## Ba2P7Cl (P21/m)
r²SCAN+rVV10 results
net spin moment: 0.0 μB/atom

## LiCeMn4 (F222)
DFT-r2SCAN results
mass density: 5.24 g/cm3
energy of cohesion: 2.95 eV/atom
DOS at the Fermi level: 0.497 per eV per atom

## CsTaCl6 (cesium hexachlorotantalate) (Pmn2_1)
DFT-r2SCAN results
atomic volume: 34 Å^3/atom

## Fe3Ga (Pm-3n)
DFT-PBE results
largest atomic magnetic moment: 2.30 Bohr magnetons
magnetic polarization J: 1.60 T
absolute value of the spin polarization at E_F: 10 %
energetic preference for ferromagnetism over the lowest-lying alternative ordering: 128 meV per magnetic atom
observed: Fe3Ga (Fm-3m): ordered moment 1.5 μB (for Fe, 298 K, site A)